DFT results

## diamond-structure Si (Fd-3m) in which Al replaces 1.56% of the atoms (N_Al = 7.7×10²⁰ cm⁻³), periodically repeated neutral dopants, lattice constants fixed at the undoped r2SCAN values, no SOC
r2SCAN results
remark: the same calculation in HSE06 missed its lab check
optical effective mass (undoped host with as many holes in rigid bands): 0.365 m_e
unscreened plasma energy (undoped host with as many holes in rigid bands): 1.71 eV

## ordered Hf0.5Zr0.5O2 in Pc, interstitial O (O(i)), polar orthorhombic phase, Hf and Zr in alternate (001) planes, charge +1, spin 1/2, about C1 symmetry, nucleus: O with 2 Hf at 2.06 to 2.16 Å and 1 Zr at 2.14 Å, 2.54 Å from the atom with the most spin
PBEsol on HSE06 geometries results
remark: this charge is never the stable one
isotropic ¹⁷O hyperfine coupling a: -7.47 MHz
axial ¹⁷O hyperfine coupling b (A∥ = a + 2b): -7.79 MHz
quadrupole coupling eQVzz/h of ¹⁷O: 2.05 MHz
net spin on the atom (in its Voronoi cell): 0.049 electrons

## CsCu4Se3 in P4/mmm, r2SCAN-relaxed structure
r2SCAN + SOC + Boltzmann transport with a constant mean free path results
remark: not checked against measurements
transverse orbital magnetoresistance Δρ/ρ (averaged over three axes, with field times mean free path at 100 T nm): 0.78 %
transverse orbital magnetoresistance Δρ/ρ (averaged over three axes, with field times mean free path at 1000 T nm): 31 %
longitudinal orbital magnetoresistance Δρ/ρ (averaged over three axes, with field times mean free path at 100 T nm): 0.17 %
longitudinal orbital magnetoresistance Δρ/ρ (averaged over three axes, with field times mean free path at 1000 T nm): 2.9 %

## [Al(H2O)6]³⁺ + HO2⁻ ⇌ [Al(HO2)(H2O)5]²⁺ + H2O in water, ligand, in any protonation state: peroxide
r2SCAN-D4/SMD//B3LYP-D4 with 12 explicit outer waters results
remark: the same calculation in ωB97M-V/SMD missed its lab check; the method's mean absolute error on like measurements is 1.9 log units
log10 of the binding constant at 25 °C: 5.4